Simulation summary

Crystal, Space group, Case, Method, Remark, Result
single Cu adatom on Mo(110) with Zn in a quarter of its top layer, -, -, transition-state theory on PBEsol with r2SCAN+rVV10's prefactor, "not checked against measurements; the added element's arrangement is assumed; the prefactor is assumed, and may be tenfold off", rate per path of exchange with a surface atom (25 °C) 0.062 s⁻¹; rate per path of exchange with a surface atom (100 °C) 32 s⁻¹; rate per path of exchange with a surface atom (250 °C) 40000 s⁻¹; rate per path of exchange with a surface atom (400 °C) 2.1e+06 s⁻¹
electron-induced dipolar dissociation of gaseous Si₂Cl₆ into Cl⁻ and Si(SiCl₃)Cl₂⁺, -, -, B2GP-PLYP-D3(BJ)//ωB97X-D3(BJ), not checked against measurements, thermochemical threshold energy at 0 K 8.54 eV
intermetallic ZrAl, "Cmcm, No. 63", 0.2 at.% Al-rich, RPBE + transition-state theory with r2SCAN vibrations, the same calculation in r2SCAN missed its lab check on diffusion in compounds; a lower path may exist, Arrhenius activation energy at 300 °C of the net-transport (not tracer) diffusivity of Zr (along b) 3.66 eV; log10 of the net-transport (not tracer) diffusivity of Zr in cm²/s at 100 °C (along b) -53.0; log10 of the net-transport (not tracer) diffusivity of Zr in cm²/s at 300 °C (along b) -35.8; log10 of the net-transport (not tracer) diffusivity of Zr in cm²/s at 400 °C (along b) -31.0
amorphous InGaZnO4 of low density (5.24 g/cm³), -, "Ga atom (bonded to 4 O at 1.83 to 1.89 Å), defect-free, quenched sample 6", LAK on r2SCAN geometries, such values missed their lab check; a learned potential made the glass, quadrupole coupling C_Q of ⁷¹Ga -18.2 MHz
β-Si₃N₄, -, "Ti atom occupying a Si lattice site (Ti_{Si}), charge q = 0, n_def = 1×10²⁰ cm⁻³", r2SCAN + T-matrix and Boltzmann transport, this method missed its lab check; this method makes the pure crystal's conductivity far too high, mean phonon-defect scattering rate from the mass change alone (2 THz) 0.068 ns⁻¹; mean phonon-defect scattering rate from the mass change alone (3 THz) 0.50 ns⁻¹; mean phonon-defect scattering rate from the mass change alone (4 THz) 1.4 ns⁻¹; mean phonon-defect scattering rate from the mass change alone (6 THz) 12 ns⁻¹; mean phonon-defect scattering rate from the mass change alone (8 THz) 28 ns⁻¹; mean phonon-defect scattering rate from the mass change alone (12 THz) 23 ns⁻¹
gaseous PdCl2⁻, -, "doublet, anion of: palladium dichloride", ωB97X-D3(BJ), -, Pd-Cl distance (center to ligand) 2.338 Å; Cl-Pd-Cl angle 180 degrees
"Si(111), with one H on each top Si atom", -, "band of the umbrella of CH3 bonded to Si (3 modes per cell) at the reacting site after the step Si-H* + SiMe3(NMe2) → Si-SiMe3* + HNMe2, 1.2 nm² cell", DFT (PBEsol), "not checked against measurements; the product may have lower forms; rough, from few k-points", "infrared intensity (per cell, summed over both in-plane directions) 34 km/mol"
"hydroxylated MgO(111), with 13.1 bridging OH per nm²", -, "reaction OH* + MeSO3H → O3SMe* + H2O (surface group's replacement), 0.91 nm² cell", ωB97M-V//r2SCAN+rVV10, not checked against measurements, "reaction energy (from the separated reactants to the separated products) -1.25 eV; reaction energy (from the separated reactants to the adsorbed products, before desorption) -1.78 eV; desorption energy of the gaseous product 0.53 eV"
gas-phase dissociative ionization e⁻ + Ti(NMe2)2(OH) → Ti(NMe2)2 + OH⁺ + 2 e⁻, -, -, B2GP-PLYP-D3(BJ)//ωB97X-D3(BJ), not checked against measurements, thermochemical threshold energy at 0 K 18.24 eV
"freestanding Hf₀.₅Zr₀.₅O₂ membrane with (111) faces and 3 cation layers, derived from the polar oIII polymorph (Pca2_1)", -, "polar c axis, alternating Hf/Zr planes, 1 × (F⁻ added to the positive face, O → F on the negative face) per 45 Å² surface cell", r2SCAN+rVV10, not checked against measurements, mean bond length of F bound to 2 cations (at the polarization's negative face) 2.17 Å; mean Bader charge of F bound to 2 cations (at the polarization's negative face) -0.78 e; mean bond length of O bound to 2 cations (at the polarization's negative face) 1.99 Å; mean Bader charge of O bound to 2 cations (at the polarization's negative face) -1.26 e; mean bond length of O bound to 3 cations (at the polarization's negative face) 2.15 Å; mean Bader charge of O bound to 3 cations (at the polarization's negative face) -1.33 e
"attack of aqueous HF that severs the Zn–O bond of Zn(OH)(H₂O)₂–OIn(OH)₂(H₂O) (a molecular model of indium, gallium, zinc or tin oxides such as IGZO or ITO)", -, "3 added explicit waters, c(etchant) = 1 mol/L, via initial addition of the new group to the metal", ωB97M-V/SMD//B3LYP-D4, "this method missed its lab check; includes the metal's uptake of water; the metal may hold too few waters; forms with a further bridge, which can be much lower, were left out", "Gibbs energy of the reactant complex relative to the separated reactants (25 °C) -18.7 kJ/mol; Gibbs energy of the first transition state relative to the separated reactants (Zn-F forms, 25 °C) -11.6 kJ/mol; Gibbs energy of the intermediate relative to the separated reactants (with the bond whole and a new group other than water on the metal, 25 °C) -39.2 kJ/mol; Gibbs energy of the second transition state relative to the separated reactants (Zn-O breaks, 25 °C) -3.6 kJ/mol; Gibbs energy of the product complex relative to the separated reactants (25 °C) -14.4 kJ/mol"
the reaction AlCl2F* → AlClF* + Cl* on Al/Rh-terminated RhAl(110), -, -, rev-vdW-DF2, the saddle has no imaginary mode on a rigid slab, Al-Cl distance in the transition state (breaking bond) 3.02 Å; net Bader charge on the adsorbate in the transition state -0.13 e; zero-point correction to the forward barrier -0.02 eV
zinc blende BP, "F4̄3m, No. 216", "N interstitial (Nᵢ), [defect] = 1×10²⁰ cm⁻³, q = +1, ignoring scattering from mobile carriers", PBEsol (partly with r2SCAN force constants) + T-matrix and Boltzmann transport, "the same calculation in r2SCAN missed its lab check on dopants that give free carriers; from a small supercell, whose images affect the defect strongly", mean phonon-defect scattering rate (1.5 THz) 0.21 ns⁻¹; mean phonon-defect scattering rate (2 THz) 0.73 ns⁻¹; mean phonon-defect scattering rate (3 THz) 5.4 ns⁻¹; mean phonon-defect scattering rate (4 THz) 35 ns⁻¹; mean phonon-defect scattering rate (6 THz) 160 ns⁻¹; mean phonon-defect scattering rate (8 THz) 100 ns⁻¹
bare (111) face of copper, -, "reaction SiH3(NiPr2) → SiH2(NiPr2)* + H* (SiH3(NiPr2) = (diisopropylamino)silane), 0.88 nm² of surface per supercell", optB88-vdW//r2SCAN+rVV10, not checked against measurements, "reaction energy (from the separated reactants to the adsorbed products, with the surface annealed) -1.14 eV"
amorphous SiO₂ with 4.1 OH/nm², -, "reaction [C2H3O2]* + Ru(chd)(CO)3 → [C2H3O2]Ru(chd)(CO)2* + CO (Ru(chd)(CO)3 = tricarbonyl(1,3-cyclohexadiene)ruthenium) at a full inhibitor layer of acetic acid (bound by AcOH + OH* → C2H3O2* + H2O; 3.4 per nm²), 1.45 nm² of surface per supercell", optB88-vdW//r2SCAN+rVV10, not checked against measurements; one patch of a glass that a learned potential made; the slab has a lower form, reaction energy (from the separated reactants to the adsorbed products) 0.32 eV; reaction energy (from the separated reactants to the separated products) 0.65 eV
SiMe3Cl adsorbed on bare rutile TiO2(110), -, "non-dissociative adsorption, θ = 0.87 nm⁻²", r2SCAN+rVV10, "at best metastable, as a reacted form is lower in r2SCAN+rVV10", net Bader charge on the adsorbate 0.07 e; vacuum level shift on adsorption -1.00 eV
polar orthorhombic (Pca21) HfO2, -, "(111) film at +1% biaxial strain, uniform polarization reversal through the tetragonal structure", r2SCAN+rVV10, not checked against measurements, switching barrier 80.7 meV per formula unit; spontaneous polarization (half the charge switched along c) 51.6 μC/cm²; spontaneous polarization (normal to the film) 29.7 μC/cm²
θ-CuAl₂ (112)[11̄0] STGB containing Al substituted for Cu, -, solute coverage 1.21 atoms/nm², DFT (PBEsol), not checked against measurements; may include another fault beside the boundary; a lower structure may exist, segregation energy from the same sort of site in bulk CuAl2 (negative if bound) (most stable site) -0.20 eV
isolated neutral Cu–Sr atom pair, -, "lowest state identified, atoms colliding head-on, vs. initial relative kinetic energy", scalar-relativistic MP2, not checked against measurements, distance of closest approach (at 1 eV) 1.988 Å; distance of closest approach (at 3 eV) 1.809 Å; distance of closest approach (at 10 eV) 1.545 Å; distance of closest approach (at 300 eV) 0.808 Å; distance of closest approach (at 1000 eV) 0.600 Å; distance of closest approach (at 3000 eV) 0.4171 Å
gaseous GaMe2(StBu), -, name: (tert-butanethiolato)dimethylgallium, ωB97M-V//ωB97X-D3(BJ), -, root-mean-square radius of the extra electron's orbital in the relaxed anion 2.3 Å
clean TiN(100) surface, -, "reaction [CH3O]* + Ru(EtCp)2 → EtCp* + [CH3O]Ru(EtCp) (Ru(EtCp)2 = bis(ethylcyclopentadienyl)ruthenium) at a full inhibitor layer of trimethoxy(propyl)silane (bound by Si(nPr)(OMe)3 → SiC5H13O2* + CH3O*; 1.7 per nm²), less one molecule per cell,, 1.78 nm² supercell, gas pressure 10 Pa", transition-state theory on rev-vdW-DF2//r2SCAN+rVV10, not checked against measurements; an unconfirmed saddle; its electronic state is in doubt; with estimated vibrations, log10 of the rate constant of the reaction from the adsorbed state in s⁻¹ (250 °C) -8.5
ZrSiO₄, "I4₁/amd, No. 141", W interstitial (Wᵢ), DD-RSH-CAM, a lower state may be missing; this method missed its lab check on levels, emission width at 300 K (hole capture at charge +2) 0.69 eV
Lu adatom on Al/Lu-terminated C15 Al2Lu(110), -, "bulk-truncated surface, most stable termination", r2SCAN + transition-state theory with r2SCAN vibrations, this method missed its lab check on pure metals' adatoms; its lowest form is Lu on Al's site plus Al adatom; a lower path may exist; uses lower magnetic states in which it wasn't relaxed; a lower electronic state may exist; this ideal face wouldn't be stable in equilibrium, "log10 of the defect's own diffusion coefficient in cm²/s at 300 °C (across [-110]) -21.0; log10 of the surface mass-transport diffusivity δD in cm³/s at 100 °C (across [-110], stoichiometric crystal) -45.0; log10 of the surface mass-transport diffusivity δD in cm³/s at 300 °C (across [-110], stoichiometric crystal) -32.4; log10 of the surface mass-transport diffusivity δD in cm³/s at 400 °C (across [-110], stoichiometric crystal) -28.8"
clean GaAs(001)-c(4×4)α, -, "neutral Zn atom on Ga's site, 1.28 nm² cell", r2SCAN+rVV10, -, mean length of the Zn atom's bonds to the host (in the top atomic layer) 2.43 Å; mean length of the Zn atom's bonds to the host (in the third atomic layer) 2.45 Å; mean length of the Zn atom's bonds to the host (in the fifth atomic layer) 2.43 Å; mean length of the Zn atom's bonds to the host (in the seventh atomic layer) 2.43 Å; mean length of the Zn atom's bonds to the host (in the ninth atomic layer) 2.42 Å